Computed values

Formula  System  Theory  Remark  Result
molecular N2 interstitial defect in low-density a-InGaZnO4 (5.53 g/cc)  at a site beside a void where it rests at charge 0 as an N2 molecule, with N bonded to no metal, and N bonded to no metal, Fermi level at the conduction band minimum, against N2 gas  HISS  a learned potential made the glass; not checked against measurements; without dispersion; one site in one model  defect formation energy, q = 0 0.04 eV
BH2 adsorbed on Ru(0001) precovered with 5.9 Cl per nm²  1.02 nm² cell  rev-vdW-DF2  this method missed its lab check on clean surfaces  formation energy ΔE_f with respect to gaseous BH3 and H2 -2.05 eV; change in E_ads with respect to the pristine surface (positive = less strongly bound) 0.25 eV
Mo(321) surface with adsorbed Mo(cyclo[CCHCHCHCH])(CO)2(NO)  -  r2SCAN+rVV10//rev-vdW-DF2  the same calculation in rev-vdW-DF2 missed its lab check  formation energy relative to Mo(s), CH4(g), H2O(g), NH3(g) and H2(g) 6.57 eV
CHNH2 adsorbed on tetragonal MoSi2(110) with mixed Mo/Si termination  -  RPBE//rev-vdW-DF2  the same calculation in rev-vdW-DF2 missed its lab check  formation energy referenced to gas-phase CH4, NH3 and H2 1.68 eV
atomic hydrogen adsorbed on iridium (111) with CH2CHCH2 preadsorbed at 1.9 per nm²  1.03 nm² cell  optB88-vdW//rev-vdW-DF2  the same calculation in rev-vdW-DF2 missed its lab check on clean surfaces  formation energy relative to H2(g) -0.42 eV; change in E_ads with respect to the pristine surface (positive = less strongly bound) 0.06 eV
Cl-precovered Rh(111) (7.0 Cl per nm²) with adsorbed CH2OH  1.01 nm² cell  RPBE//rev-vdW-DF2  the same calculation in rev-vdW-DF2 missed its lab check on clean surfaces  formation energy referenced to gas-phase CH4, H2O and H2 2.50 eV; change in E_ads with respect to the pristine surface (positive = less strongly bound) 0.75 eV
MoCp adsorbed on Si-terminated Mo5Si3(110)  -  RPBE//rev-vdW-DF2  the same calculation in rev-vdW-DF2 missed its lab check  E_form (ref. Mo(s), CH4(g), H2(g)) 5.44 eV
TiF2 adsorbed on Al-terminated Al3Ti(110)  -  optB88-vdW//rev-vdW-DF2  the same calculation in rev-vdW-DF2 missed its lab check  E_form (ref. Ti(s), HF(g), H2(g)) -3.96 eV
Co(C2H4) adsorbed on the Co(0001) surface  -  rev-vdW-DF2  this method missed its lab check  E_form (ref. Co(s), CH4(g), H2(g)) 2.17 eV
oxygen interstitial defect in amorphous In-Ga-Zn oxide of metal composition In:Ga:Zn = 3:2:1  at a site where it rests at charge 0 as a peroxide ion, with O bonded to In at 2.12 Å, In at 2.18 Å, and O bonded to In at 2.19 Å, In at 2.25 Å, Fermi level at the conduction band minimum, against ½O2  HISS  a learned potential made the glass; not checked against measurements, and a related check on crystals missed; a single hole may be bound too weakly; one site in one model; includes a lasting rearrangement of the glass  defect formation energy, q = -1 -0.08 eV
SiClOCH(CH2N(CH3)2)(CH3) on a δ-Ni2Si(100) surface with an outermost Ni layer (Miller indices for b < a < c)  -  r2SCAN+rVV10//rev-vdW-DF2  the same calculation in rev-vdW-DF2 missed its lab check  formation energy (against CH4(g), NH3(g), H2O(g), SiH4(g), HCl(g) and H2(g)) 0.73 eV
Ni(CH2CHCH2)Cp adsorbed on Ni/Si-terminated NiSi(010) (axes b < a < c)  -  rev-vdW-DF2  this method missed its lab check  formation energy (against Ni(CH2CHCH2)Cp(g)) -2.14 eV; E_form (ref. Ni(s), CH4(g), H2(g)) 7.66 eV
CH3O on the Al-terminated (100) surface of RuAl  -  r2SCAN+rVV10//rev-vdW-DF2  the same calculation in rev-vdW-DF2 missed its lab check  formation energy referenced to gas-phase CH4, H2O and H2 -0.19 eV
SiCH3 adsorbed on the Cu(111) surface  -  RPBE//rev-vdW-DF2  the same calculation in rev-vdW-DF2 missed its lab check  formation energy referenced to gas-phase CH4, SiH4 and H2 0.55 eV
Ti(CH3CH(CH3)O)3N adsorbed on N/Ti-terminated TiN(100)  -  rev-vdW-DF2  this method missed its lab check  formation energy relative to Ti(s), CH4(g), H2O(g), NH3(g) and H2(g) 0.27 eV
an O vacancy holding one H in amorphous In-Ga-Zn oxide (In:Ga:Zn = 1:2:1)  mean over sites, Fermi level at the conduction band minimum, against ½O2 and ½H2  HSE06 (relaxed in HSE06)  a learned potential made the glass; not checked against measurements; some of its traps are shallow in r2SCAN, and may ionise in a larger cell  defect formation energy, q = -1 4.31 eV